Crystal; Space group; Case; Functional; Remark; Result
InGaZnO4 in the amorphous phase; -; Zn atom (bonded to 4 O at 1.89 to 2.12 Å), sample 2, generated by quenching, no defect introduced; LAK on r2SCAN geometries; "such values missed their lab check; a learned potential made the glass"; C_Q(⁶⁷Zn) 40.8 MHz
Fe_Ti–V_O at the 180° (100) DW in t-PbTiO3; -; SrTiO3-clamped a and b, pair at (0.5, 0.5, 0.5) and (0.5, 0.5, 0) of nonpolar parent cell, total charge +1, DW area 65 Å²/pair, moving DW kept flat; r2SCAN on r2SCAN+rVV10 geometries; not checked against measurements; pristine-wall migration barrier for the same area of wall 0.330 eV
beta-Ga2O3; C2/m; gallium-site iron (Fe_Ga), charge +1, spin 2, on the Ga site with 6 O at a mean 2.00 Å, about C1 symmetry, nucleus: Ga with 4 O at 1.82 to 1.90 Å, 3.32 Å from the atom with the most spin; PBEsol on HSE06 geometries; "the ground state is unsure; the isotropic part lacks core polarization"; "isotropic hyperfine parameter a(⁶⁹Ga) 7.92 MHz; b(⁶⁹Ga) (axial hf term, A∥ = a + 2b) 1.20 MHz"
3C-SiC; F-43m; carbon-site tellurium (Te_C), defects of charge +2 at 1×10²⁰ cm⁻³, 300 K, single-mode relaxation time approximation, no scattering by free electrons or holes; PBEsol (partly with r2SCAN force constants) + T-matrix and Boltzmann transport; "the same calculation in r2SCAN missed its lab check on dopants that give free carriers; the defect's scattering is probably a little low; may not be converged in the phonon mesh"; "50% accumulation frequency of the lattice thermal conductivity 2.9 THz; phonon mean-free-path threshold below which 50% of heat conduction occurs 220 nm"
aminated monoclinic HfO2(001) with 3.8 × 10¹⁴ cm⁻² bridging NH2 and 3.8 × 10¹⁴ cm⁻² bridging OH; -; "surface Hf atom (bonded to 5 O and N, and to Cl of the adsorbate; 1.2 Å below the adsorbate-free surface's top heavy atom) beside reacted SiMe3Cl (split into C3H9Si (on N) and Cl (on Hf)), coverage 0.95 × 10¹⁴ cm⁻²"; r2SCAN on r2SCAN+rVV10 geometries; "the surface is metastable, as it has a lower form; other products may be lower"; "Hf Bader charge (ground state) 2.59 e; Bader atomic charge q(Hf) in the core-hole final state, hole charge counted 2.71 e"
amorphous indium zinc oxide (2:1 In:Zn) with one O replaced by F; -; on a threefold-coordinated O site with In neighbors at 2.04, 2.05 and 2.11 Å in the pristine host; r2SCAN; "a learned potential made the glass; not checked against measurements; one site in one model; the ion has left its site, so it's more like an interstitial near a neutral vacancy; in a larger cell the conduction band may take its electrons"; trap depth E_c − E_t (+/−) -1.16 eV
the gas-phase reaction Zr(NMe2)3(NEtMe) → Zr(NMe2)2(NEtMe) + NMe2; -; -; PBE0-D3(BJ); -; "d(Zr-N) to the leaving ligand in the reactant 2.057 Å; total Wiberg-Mayer bond order to the leaving ligand 0.92; relaxed force constant of the bond that breaks 261 N/m; net Bader charge on the leaving group in the reactant -0.60 e; unrelaxed electronic dissociation energy 388 kJ mol⁻¹"
gas-phase reaction Ge(NMe2)2(OiPr)2 → Ge(NMe2)2(OiPr) + OiPr; -; -; PBE0-D3(BJ); not checked against measurements; "BDE_298 366.8 kJ mol⁻¹; reaction entropy change at 298 K, 1 bar 214 J/(mol K)"